compound  space group  method  mean Bader basin volume (Na) [Å³]  mean Bader basin volume (Ho) [Å³]  mean Bader basin volume (Pd) [Å³]  mean Bader basin volume (O) [Å³]
cubic NaHoPd6O8  Pm-3  r2SCAN meta-GGA  7.9  12.2  14.5  10.3